Compound & Symmetry & Case & Functional & Remark & Result \\
\hline
PrBiSe2Cl2 & P4mm & - & PBE+D3(BJ) & - & cell length a 4.308 Å; lattice constant c 7.844 Å; mass density 6.600 g/cm³; average nearest-neighbor distance 2.824 Å \\
MgHfO3 & P4mm & on the lattice of MgTiO3 & r2SCAN & - & electron effective mass m* 0.41 m_0 \\
Pb3Zr2SnO9 & Cm & - & r2SCAN & - & theoretical E$_g$ 3.50 eV \\
BaNi2PAs & I4mm & - & PBE & doubtful: the k-mesh, or the interpolation on it, may be too coarse & DOS near E$_F$ (about ±0.2 eV) 0.748 states/eV per atom \\
indium gallium oxide (In$_3$GaO$_6$) & R3 & -1.6% biaxial strain in the (10-10) plane & PBEsol & - & lattice constant c 14.00 Å; mass density 7.217 g/cm³; average nearest-neighbor distance 2.034 Å; shortest In–neighbor distance in the first coordination shell 2.090 Å; longest In bond length in the first coordination shell 2.290 Å; out-of-plane strain ε$_⊥$ for the (10$\bar{1}$0) orientation 1.499 % \\
In$_3$AlP$_2$Sb$_2$ & Amm2 & - & PBE+D3(BJ) & - & volume 28.3 A^3/atom \\
TiCr$_2$Sn$_6$ intermetallic & C222 & - & SevenNet-l3i5 (machine-learned potential) & - & formation energy 0.16 eV/atom \\
sodium lithium niobium oxide (NaLiNb$_2$O$_6$) & R3 & -1% biaxial strain in the (0001) plane & PBEsol & - & out-of-plane strain ε$_⊥$ for the (0001) orientation 0.632 % \\